Compound; Space group; Theory; Largest principal Born charge of Mo [e]
alpha-NiMoO4; C2/m; derived from Berry phases for the Born charges (r2SCAN+U); 6.32
LiCrMo2O8; P-1; derived from Berry phases for the Born charges (r2SCAN+U); 6.02
FeVMoO7; P-1; derived from Berry phases for the Born charges (r2SCAN+U+rVV10); 5.68